* TiAuIn (space group Cmcm): r2SCAN+D3(BJ)+SOC (remark: doubtful: the average over energy may be far from the value at the Fermi level itself, and can even change the other way) density of states within about 0.4 eV of the Fermi energy 0.811 states/eV per atom
* C2V3 (space group P4/mbm, no. 127): DFT-r2SCAN density of states within about 0.4 eV of the Fermi energy 0.483 states/eV per atom, shear modulus (VRH average) 182.2 GPa, Young's modulus (Voigt–Reuss–Hill average) 454.8 GPa, single-crystal elastic constant C11 565.4 GPa, single-crystal elastic constant C12 161.5 GPa, single-crystal elastic constant C13 182.0 GPa
* Ni6PdPt (space group Pmm2, no. 25): DFT-r2SCAN density of states within about 0.4 eV of the Fermi energy 1.279 states/eV per atom, spin polarization near the Fermi level -76.71 %, maximum atom-resolved spin moment 0.856 μB
* Ca2Pt3RuSi4 (space group P-4m2, no. 115), neutral Pt monovacancy (4-fold site), 40-site supercell: DFT-HSE06 density of states within about 0.4 eV of the Fermi energy 0.344 states/eV per atom
* Pt2Rh (space group I4/mmm, no. 139), neutral Pt monovacancy, 27-site supercell: DFT-PBEsol density of states within about 0.4 eV of the Fermi energy 1.527 states/eV per atom
* IrTa (space group I4_1/amd, no. 141), Ti replacing Ta, site fraction 1/18: mBEEF density of states within about 0.4 eV of the Fermi energy 0.549 states/eV per atom
* ordered Hf0.2Ti0.8C (space group I4/m, no. 87): DFT-PBEsol density of states within about 0.4 eV of the Fermi energy 0.160 states/eV per atom
* O8Ti3V (space group Immm, no. 71): DFT-HSE06 density of states within about 0.4 eV of the Fermi energy 0.000 states/eV per atom, maximum atom-resolved spin moment 0.848 μB
* NiPd6Rh (space group P4/mmm, no. 123), Co replacing Rh, site fraction 1/4: DFT-PBEsol density of states within about 0.4 eV of the Fermi energy 1.586 states/eV per atom, spin polarization near the Fermi level -28.19 %, net spin magnetisation per cell 14.68 μB, maximum atom-resolved spin moment 2.162 μB
* AgGa2Se4 (space group P-42m): r2SCAN+rVV10 density of states within about 0.4 eV of the Fermi energy 0.412 states/eV per atom
* Ag3Al4GaLa2 (space group P-4m2, no. 115): DFT-HSE06 density of states within about 0.4 eV of the Fermi energy 0.380 states/eV per atom
* MnFeGa12 (space group Amm2), neutral Ga vacancy (next to 2 Fe and 9 Ga), 28-atom cell: r2SCAN+SOC density of states within about 0.4 eV of the Fermi energy 0.337 states/eV per atom
* Mn2Ir2Co2GaSi (space group P-4m2): DFT-r2SCAN density of states within about 0.4 eV of the Fermi energy 0.383 states/eV per atom, spin polarization near the Fermi level 56.06 %, maximum atom-resolved spin moment 3.520 μB
* CN5Ta2W4 (space group P3m1, no. 156): r2SCAN+D3(BJ)-ATM+SOC density of states within about 0.4 eV of the Fermi energy 0.327 states/eV per atom
* Cr3Si-type AlMo3: DFT-r2SCAN density of states within about 0.4 eV of the Fermi energy 0.414 states/eV per atom
* Zr5TiSi4 (space group P4/m): DFT-r2SCAN density of states within about 0.4 eV of the Fermi energy 0.737 states/eV per atom, E_mix (ref. Ti3Si2 and Zr3Si2, both P4/mbm) 2.418 meV per atom
* Co7Cu (space group Fm-3m), Zn substituting for Cu, 1 in 4: DFT-PBEsol density of states within about 0.4 eV of the Fermi energy 1.206 states/eV per atom, spin polarization near the Fermi level -65.64 %, net spin magnetisation per cell 44.4 μB, maximum atom-resolved spin moment 1.648 μB
* GeNTi2 (space group P6_3/mmc, no. 194): DFT-PBEsol density of states within about 0.4 eV of the Fermi energy 0.529 states/eV per atom
* C6HfTa5 (space group P4/mmm, no. 123), neutral antisite Hf on the Ta sublattice (site 2 of 3), 48-site supercell: DFT-r2SCAN density of states within about 0.4 eV of the Fermi energy 0.278 states/eV per atom
* CHf2Ru6 (space group Fm-3m, no. 225): TM density of states within about 0.4 eV of the Fermi energy 0.983 states/eV per atom
* SeSnTe (space group Pnma, no. 62), Bi replacing Sn, site fraction 1/8: HSE12s density of states within about 0.4 eV of the Fermi energy 0.181 states/eV per atom
* FeMnNi4Pt2 (space group C2/m, no. 12): DFT-PBEsol (remark: doubtful: it relaxed to a cell whose proportions differ from the given one's by over 8%) density of states within about 0.4 eV of the Fermi energy 1.399 states/eV per atom, spin polarization near the Fermi level -23.78 %, maximum atom-resolved spin moment 3.192 μB
* AlCu7Y2 (space group P-4m2, no. 115): DFT-r2SCAN density of states within about 0.4 eV of the Fermi energy 0.494 states/eV per atom
* LaO6SrTi2 (space group Pmn2_1, no. 31), neutral antisite Sr on the La sublattice, 40-site supercell: DFT-r2SCAN density of states within about 0.4 eV of the Fermi energy 0.248 states/eV per atom
* MoN4Ta3 (space group P2/m, no. 10), As replacing N (next to 1 Mo and 5 Ta), site fraction 1/16: DFT-HSE06 density of states within about 0.4 eV of the Fermi energy 0.261 states/eV per atom
* Se4Ti3 (space group P6_3/m, no. 176): rev-vdW-DF2 density of states within about 0.4 eV of the Fermi energy 0.622 states/eV per atom
* Pt17Si9Zn (space group Cm, no. 8): DFT-r2SCAN density of states within about 0.4 eV of the Fermi energy 0.128 states/eV per atom
* Mo5Nb2Ta (space group I4/mmm, no. 139), neutral antisite Mo on the Nb sublattice, 32-site supercell: DFT-HSE06 density of states within about 0.4 eV of the Fermi energy 0.449 states/eV per atom
* AuLa2Sb4 (space group P-4m2, no. 115), Sn replacing Sb (site 2 of 3), x_Sn = 12.5%: vdW-DF-C09 (remark: doubtful) density of states within about 0.4 eV of the Fermi energy 0.456 states/eV per atom
* Al26ScTi9 (space group I4/mmm, no. 139): HSE12s density of states within about 0.4 eV of the Fermi energy 0.406 states/eV per atom
* Cu6InSi (space group Pmm2, no. 25), neutral Cu monovacancy (site 3 of 4), 32-site supercell: DFT-PBEsol density of states within about 0.4 eV of the Fermi energy 0.306 states/eV per atom
* A15 trichromium silicide, Ge replacing Cr, site fraction 1/24: DFT-r2SCAN density of states within about 0.4 eV of the Fermi energy 0.681 states/eV per atom